Computed values

Calculations on the B_Si–B_Si center in 3C-silicon carbide (3C polytype, charge -1, spin 1/2, about Cs symmetry, nucleus: C with 1 B at 1.79 Å and 3 Si at 1.88 Å, 2.72 Å from the atom with the most spin) with DD-PBE0 on HSE06 geometries yield a carbon-13 contact hyperfine coupling of 43.9 MHz, a dipolar part of the ¹³C hyperfine interaction, (A∥ − A_iso)/2 of 6.68 MHz and a spin-up minus spin-down electron count in the atom's Voronoi cell of 0.067 electrons.
Calculations on the Mg_C–N_C center in cubic carbon [Fd-3m, No. 227] (charge 0, spin 1/2, about Cs symmetry, nucleus: C with 3 C at 1.48 to 1.49 Å and 1 Mg at 1.84 Å, 3.0 Å from the atom with the most spin, mean of 2 alike) with DD-PBE0 on HSE06 geometries yield a carbon-13 contact hyperfine coupling of 14.2 MHz, a dipolar part of the ¹³C hyperfine interaction, (A∥ − A_iso)/2 of 10.7 MHz and a spin-up minus spin-down electron count in the atom's Voronoi cell of 0.084 electrons.